First-principles data

a-InGaZnO4 cooled at a rate of 3 × 10¹² K/s, O atom (bonded to 1 In, 2 Ga and 1 Zn; 3.49 Å from the defect) at interstitial H (charge -1; as a hydroxyl; nearest metals Zn at 2.2 Å, In at 2.6 Å, Ga at 2.6 Å, In at 2.7 Å and In at 2.8 Å)
functional: DFT (r2SCAN)
remark: not checked against measurements; a learned potential made the glass; metals trap two of the electrons, and in HSE06 such forms are almost never as stable as charge +1; includes a lasting rearrangement of the glass; without the cell's charged background, about 0.2 eV higher per unit of positive charge; with the core hole its sign may differ
ΔEB(O 1s, initial state) with respect to the pristine-film O average: 0.11 eV
O 1s binding energy shift without final-state effects, relative to the same atom in the absence of the defect: 0.03 eV

a-In-Ga-O (cation ratio In:Ga = 1:2), O atom (bonded to 2 In and 2 Ga; 3.57 Å from the defect) at interstitial H (charge -1; as a hydroxyl; nearest metals In at 2.6 Å, In at 2.8 Å, Ga at 2.9 Å, Ga at 3.0 Å and Ga at 3.4 Å)
functional: DFT (r2SCAN)
remark: not checked against measurements; a learned potential made the glass; metals trap two of the electrons, and in HSE06 such forms are almost never as stable as charge +1; without the cell's charged background, about 0.2 eV higher per unit of positive charge; with the core hole its sign may differ
ΔEB(O 1s, initial state) with respect to the pristine-film O average: 0.51 eV
O 1s binding energy shift without final-state effects, relative to the same atom in the absence of the defect: 0.31 eV

amorphous In-Ga-Zn-O (In:Ga:Zn = 5:1:6), O atom (bonded to 2 In and 2 Zn; 3.93 Å from the defect) at an O vacancy holding one H (charge +1; as H on metal; the missing O was bonded to 1 In and 3 Zn; nearest metals Zn at 1.8 Å, In at 2.1 Å, Zn at 2.4 Å, Zn at 2.4 Å and In at 3.6 Å)
functional: DFT (r2SCAN)
remark: not checked against measurements; a learned potential made the glass; without the cell's charged background, about 0.2 eV higher per unit of positive charge; with the core hole its sign may differ
ΔEB(O 1s, initial state) with respect to the pristine-film O average: -0.15 eV
O 1s binding energy shift without final-state effects, relative to the same atom in the absence of the defect: 0.12 eV

amorphous In-Ga-Zn-O (In:Ga:Zn = 1:3:2), O atom (bonded to 1 In and 3 Zn; 4.00 Å from the defect) at interstitial H (charge -1; as a hydroxyl; nearest metals Zn at 2.6 Å, In at 2.6 Å, In at 2.7 Å, Ga at 3.0 Å and Ga at 3.1 Å)
functional: DFT (r2SCAN)
remark: not checked against measurements; a learned potential made the glass; metals trap two of the electrons, and in HSE06 such forms are almost never as stable as charge +1; without the cell's charged background, about 0.2 eV higher per unit of positive charge; with the core hole its sign may differ
ΔEB(O 1s, initial state) with respect to the pristine-film O average: 0.03 eV
O 1s binding energy shift without final-state effects, relative to the same atom in the absence of the defect: -0.15 eV

a-Ga-Zn-O (cation ratio Ga:Zn = 2:1), O atom (bonded to 3 Ga and 1 Zn; 3.72 Å from the defect) at interstitial H (charge -1; as a hydroxyl; nearest metals Zn at 2.6 Å, Zn at 2.6 Å, Zn at 2.6 Å, Zn at 2.7 Å and Zn at 2.7 Å)
functional: DFT (r2SCAN)
remark: not checked against measurements; a learned potential made the glass; metals trap two of the electrons, and in HSE06 such forms are almost never as stable as charge +1; includes a lasting rearrangement of the glass; without the cell's charged background, about 0.2 eV higher per unit of positive charge; with the core hole its sign may differ
ΔEB(O 1s, initial state) with respect to the pristine-film O average: 0.01 eV
O 1s binding energy shift without final-state effects, relative to the same atom in the absence of the defect: 0.50 eV

amorphous In-Zn oxide (In:Zn = 2:1), O atom (bonded to 3 In; 2.70 Å from the defect) at an O vacancy (charge 0; the missing O was bonded to 3 In and 1 Zn; nearest metals In at 1.7 Å, Zn at 1.8 Å, In at 2.2 Å, In at 3.0 Å and In at 3.3 Å)
functional: DFT (r2SCAN)
remark: not checked against measurements; a learned potential made the glass; it may ionize in a larger cell; with the core hole its sign may differ
ΔEB(O 1s, initial state) with respect to the pristine-film O average: 0.06 eV
O 1s binding energy shift without final-state effects, relative to the same atom in the absence of the defect: 0.26 eV

a-In-Ga-O (cation ratio In:Ga = 1:5), O atom (bonded to 1 In and 2 Ga; 2.89 Å from the defect) at an O vacancy holding one H (charge -1; as H on metal; the missing O was bonded to 3 Ga; nearest metals Ga at 1.8 Å, Ga at 1.9 Å, Ga at 2.2 Å, Ga at 3.3 Å and Ga at 3.9 Å)
functional: DFT (r2SCAN)
remark: not checked against measurements; a learned potential made the glass; metals trap two of the electrons, and in HSE06 such forms are almost never as stable as charge +1; without the cell's charged background, about 0.2 eV higher per unit of positive charge; with the core hole its sign may differ
ΔEB(O 1s, initial state) with respect to the pristine-film O average: 0.10 eV
O 1s binding energy shift without final-state effects, relative to the same atom in the absence of the defect: 0.18 eV

amorphous In-Ga-Zn-O (In:Ga:Zn = 1:3:6), O atom (bonded to 1 In and 3 Zn; 3.22 Å from the defect) at an O vacancy holding one H (charge -1; as H on metal; the missing O was bonded to 1 In, 1 Ga and 1 Zn; nearest metals Ga at 2.1 Å, Zn at 2.3 Å, Zn at 3.1 Å, In at 3.4 Å and Zn at 3.5 Å)
functional: DFT (r2SCAN)
remark: not checked against measurements; a learned potential made the glass; it may ionize in a larger cell; metals trap two of the electrons, and in HSE06 such forms are almost never as stable as charge +1; without the cell's charged background, about 0.2 eV higher per unit of positive charge; with the core hole its sign may differ
ΔEB(O 1s, initial state) with respect to the pristine-film O average: -0.28 eV
O 1s binding energy shift without final-state effects, relative to the same atom in the absence of the defect: -0.23 eV

amorphous In-Ga-Zn-O (In:Ga:Zn = 2:2:1), O atom (bonded to 3 In; 3.85 Å from the defect) at interstitial H (charge -1; as H on metal; nearest metals Zn at 1.6 Å, In at 2.0 Å, In at 3.3 Å, Ga at 3.4 Å and In at 3.6 Å)
functional: DFT (r2SCAN)
remark: not checked against measurements; a learned potential made the glass; usually not the lowest form at this charge; includes a lasting rearrangement of the glass; without the cell's charged background, about 0.2 eV higher per unit of positive charge; with the core hole its sign may differ
ΔEB(O 1s, initial state) with respect to the pristine-film O average: -0.42 eV
O 1s binding energy shift without final-state effects, relative to the same atom in the absence of the defect: -0.31 eV

amorphous In-Ga-Zn oxide (In:Ga:Zn = 4:1:1), O atom (bonded to 2 In and 1 Ga; 1.80 Å from the defect) at an O vacancy holding one H (charge -1; as H on metal; the missing O was bonded to 2 In and 2 Ga; nearest metals Ga at 1.8 Å, Ga at 2.2 Å, In at 2.3 Å, In at 2.3 Å and Ga at 3.4 Å)
functional: DFT (r2SCAN)
remark: not checked against measurements; a learned potential made the glass; the structure isn't a minimum in HSE06; it may ionize in a larger cell; metals trap two of the electrons, and in HSE06 such forms are almost never as stable as charge +1; without the cell's charged background, about 0.2 eV higher per unit of positive charge; with the core hole its sign may differ
ΔEB(O 1s, initial state) with respect to the pristine-film O average: 0.06 eV
O 1s binding energy shift without final-state effects, relative to the same atom in the absence of the defect: -0.20 eV

amorphous In-Ga-Zn-O (In:Ga:Zn = 3:1:2), O atom (bonded to 2 In and 1 Zn; 3.31 Å from the defect) at interstitial H (charge -1; as a hydroxyl; nearest metals Ga at 2.4 Å, In at 2.6 Å, In at 2.7 Å, Zn at 3.3 Å and In at 3.6 Å)
functional: DFT (r2SCAN)
remark: not checked against measurements; a learned potential made the glass; it may ionize in a larger cell; metals trap two of the electrons, and in HSE06 such forms are almost never as stable as charge +1; without the cell's charged background, about 0.2 eV higher per unit of positive charge; with the core hole its sign may differ
ΔEB(O 1s, initial state) with respect to the pristine-film O average: -0.76 eV
O 1s binding energy shift without final-state effects, relative to the same atom in the absence of the defect: -0.05 eV

amorphous In2O3 (a-In2O3), O atom (bonded to 3 In; to 4 In without the defect; 2.83 Å from the defect) at interstitial H (charge +1; as a hydroxyl; nearest metals In at 2.5 Å, In at 2.6 Å, In at 2.7 Å, In at 2.7 Å and In at 2.7 Å)
functional: DFT (r2SCAN)
remark: not checked against measurements; a learned potential made the glass; without the cell's charged background, about 0.2 eV higher per unit of positive charge; with the core hole its sign may differ
ΔEB(O 1s, initial state) with respect to the pristine-film O average: 0.42 eV
O 1s binding energy shift without final-state effects, relative to the same atom in the absence of the defect: 0.39 eV

amorphous In-Ga-Zn-O (In:Ga:Zn = 4:2:3), O atom (bonded to 2 In and 1 Ga; 3.42 Å from the defect) at interstitial H (charge -1; as a hydroxyl; nearest metals Ga at 2.4 Å, Zn at 2.5 Å, Ga at 2.8 Å, Ga at 2.9 Å and In at 3.0 Å)
functional: DFT (r2SCAN)
remark: not checked against measurements; a learned potential made the glass; it may ionize in a larger cell; metals trap two of the electrons, and in HSE06 such forms are almost never as stable as charge +1; includes a lasting rearrangement of the glass; without the cell's charged background, about 0.2 eV higher per unit of positive charge; with the core hole its sign may differ
ΔEB(O 1s, initial state) with respect to the pristine-film O average: 0.13 eV
O 1s binding energy shift without final-state effects, relative to the same atom in the absence of the defect: -0.02 eV